r2SCAN meta-GGA predicts that a neutral Al vacancy (V_Al) in Zr3Ir2RhAl3 [P31m, trigonal] (supercell of 27 atoms) has a density of states within about 0.4 eV of the Fermi level of 0.554 states/eV per atom. optPBE-vdW predicts that a neutral Pd-on-Ag antisite (next to 4 Ag and 8 Pd) in Pd6Ag5Sn [P2/m] (24-atom cell) has a density of states within about 0.4 eV of the Fermi level of 0.386 states/eV per atom. r2SCAN meta-GGA predicts that a neutral Al vacancy (V_Al) (next to 2 Al, 2 Cu, 4 Pt and 2 Ti) in TiPt2CuAl2 [P2/m, monoclinic] (supercell of 36 atoms) has a density of states within about 0.4 eV of the Fermi level of 0.491 states/eV per atom. rVV10 gives neutral F in an interstitial position (F_i) in TaW4S9Te [R3m, rhombohedral] (supercell of 45 atoms) (remark: doubtful: the cells may differ in a second way, such as a distortion that only some of them made, so their differences needn't come from the stated change) a density of states within about 0.4 eV of the Fermi level of 0.210 states/eV per atom.